First-principles data

Compound, Space group, System, Theory, Remark, Result
cubic cesium silver iron chloride, #225, -, DFT-PBEsol, not the ground state; doubtful: the cell isn't fully relaxed, calculated energy of the lowest unoccupied state relative to the highest occupied state 0.000 eV
monoclinic Ca5As4P4(010) surface, #12, t_film = 18.1 Å, DFT-HSE06, -, calculated band gap 1.84 eV
alpha-chromium, -, "substitutional palladium impurity, 1 out of 32", DFT-PBEsol, doubtful, unit cell dimension a 2.829 Å; ⟨d⟩ from the doped site to its 8 NNs 2.539 Å; per-atom volume change ΔV/V_0 1.521 %
orthorhombic Sc3Ni4Ge4, #71, "arsenic-on-germanium substitution (9-fold site), 1 out of 12", PET-OMat-S (machine-learned potential), -, substitutional energy -0.56 eV
Cs2RhF4Cl2, I4/mmm, "(100) surface, 3.5 Å film", r2SCAN+D3(BJ)-ATM, -, electron affinity χ 5.76 eV
tetragonal Hf2Pt2GaBi, #122, -, PET-MAD-S 1.6 (machine-learned potential), without LO-TO splitting, highest optical phonon frequency at Γ 197 cm^-1
orthorhombic Ba3HfTi2O9, #38, -, DFT-PBEsol, -, shear modulus (VRH average) 90.59 GPa; polycrystalline Young's modulus (Hill) 223.4 GPa; ν_H 0.233
diyttrium carbide electride(10-11) surface, #166, t_film = 6.1 Å, MS-B86bl, -, electronic density of states near the Fermi level (within about 0.2 eV) 1.235 states/eV per atom
Mg2GeO4, Fd-3m, "B substituting for Ge, 1 in 8", DFT-r2SCAN, -, substitutional energy 2.66 eV
tetragonal RuRhPt2Co2Al6, #107, -, SevenNet-0 (machine-learned potential), -, V/N 13.3 A^3/atom
cubic Ni3AuC, #221, "copper-on-gold substitution, 1 out of 8", DFT-PBEsol, -, unit cell dimension a 3.777 Å; ⟨d⟩ from the doped site to its 12 NNs 2.567 Å; per-atom volume change ΔV/V_0 -0.950 %
tetragonal GaB4P4Sb, #82, "neutral antisite antimony on the phosphorus sublattice, vs. pure elements, 30 atoms/cell", DFT-PBEsol, -, formation energy E_f 1.98 eV
tetragonal PbB2Se4(100) surface, #97, t_film = 11.1 Å, DFT (LDA), doubtful: it includes the strain energy of another functional's geometry, specific surface energy 0.33 J/m2
rhombohedral CaPd4In2Sn, #166, "neutral antisite indium on the palladium sublattice (14-fold site), 32-atom supercell", DFT-r2SCAN, -, electronic density of states near the Fermi level (within about 0.4 eV) 0.343 states/eV per atom
orthorhombic In6AsSb5(010) surface, #38, t_film = 8.9 Å, DFT-HSE06, -, electronic density of states near the Fermi level (within about 0.2 eV) 0.376 states/eV per atom
hexagonal yttrium indium oxide, #185, "titanium-on-indium substitution, 1 out of 6", DFT (LDA), doubtful: it includes the strain energy of another functional's geometry, substitutional energy -3.68 eV
Hf3Zr3CN3, P1, "Ti substituting for Zr (next to 2 C and 4 N), 1 in 9", DFT-PBEsol, doubtful: the cell may not be fully relaxed, electronic density of states near the Fermi level (within about 0.4 eV) 0.607 states/eV per atom
AuAlS2, P42/m, "(101) surface, 8.3 Å film", WC, -, electron affinity χ 3.42 eV
orthorhombic CaScHf2N4(110) surface, #74, t_film = 6.9 Å, DFT (LDA), -, calculated band gap 0.00 eV
monoclinic KSnFI2, #11, "ultrathin sheet, 1L", HISS, -, ionisation energy 6.24 eV
K2PdH6, Fm-3m, -, DFT-HSE06, -, V/N 15.3 A^3/atom
orthorhombic Ag2SnS2Te, #36, -, HISS, -, calculated band gap 1.61 eV
A15 niobium-germanium, -, "cobalt-on-germanium substitution, 1 out of 8", DFT-PBEsol, -, substitutional energy 1.23 eV
tetragonal TiPtO4(100) surface, #109, t_film = 9.7 Å, MACE-MPA-0+D3(BJ) (machine-learned potential), -, specific surface energy 1.29 J/m2
tetragonal La4CoBi2(100) surface, #139, t_film = 7.4 Å, DFT-r2SCAN, -, E_vac − E_F 3.00 eV
tetragonal TiNb(110) surface, #123, t_film = 12.1 Å, HSE12, doubtful: it includes the strain energy of another functional's geometry, specific surface energy 2.29 J/m2
tetragonal ordered CdS0.2Se0.8(100) surface, #119, t_film = 8.5 Å, DFT-HSE06, -, calculated lowest direct band-gap energy E_dir 2.255 eV
VPdTe4, Cm, "sheet, 2 layers", rVV10, -, mean NN distance 2.693 Å; thickness d from the bottommost to the topmost atom 10.23 Å; average layer spacing d_avg 6.453 Å
RbNbCl6, R-3m, "(11-20) surface, 19.2 Å film", DFT-r2SCAN, -, electron affinity χ 5.32 eV
monoclinic TaPd2Au6, #12, -, MACE-MPA-0 (machine-learned potential), -, frequency of the lowest Γ-point optical mode (negative values denote imaginary frequencies) 62.22 cm^-1
Cs2PdCl4, P4/mmm, -, evGW0@r2SCAN, -, calculated max. energy gap near E_F 5.175 eV; calculated energy of the lowest unoccupied state relative to the highest occupied state 5.175 eV
Au2Ni3Sn2, R-3m, -, MACE-MPA-0 (machine-learned potential), without LO-TO splitting, highest optical phonon frequency at Γ 208 cm^-1